Calculated properties

Crystal & Symmetry & System & Method & Remark & Result \\
\hline
wurtzite GaN & P63mc & K on Ga's site, charge -1, spin 1/2, about Cs symmetry, nucleus: Ga with 4 N at 1.94 to 1.98 Å, 4.95 Å from the atom with the most spin & DFT-HSE06 & - & quadrupole coupling eQVzz/h of ⁶⁹Ga 4.57 MHz; field-gradient asymmetry η 0.41; net spin on the atom (in its Voronoi cell) 0.000 electrons \\
monoclinic Ga$_2$O$_3$ & - & gallium-site beryllium next to gallium-site zirconium, charge +1, spin 1/2, on the Ga site with 4 O at a mean 1.84 Å and the Ga site with 6 O at a mean 2.00 Å, about C1 symmetry, nucleus: Ga with 6 O at 1.92 to 2.11 Å, 2.11 Å from the atom with the most spin & PBEsol on HSE06 geometries & - & quadrupole coupling eQVzz/h of ⁶⁹Ga 17.5 MHz; net spin on the atom (in its Voronoi cell) -0.006 electrons \\
HfO$_4$Zr & Pc & hafnium-site aluminum next to hafnium-site gallium, polar orthorhombic phase, Hf and Zr in alternate (001) planes, charge -1, spin 1/2, about C1 symmetry, nucleus: Ga with 4 O at 1.90 to 1.96 Å, part of the defect, 2.76 Å from the atom with the most spin & PBEsol on HSE06 geometries & this charge is never the stable one & quadrupole coupling eQVzz/h of ⁶⁹Ga 22.7 MHz; net spin on the atom (in its Voronoi cell) -0.001 electrons \\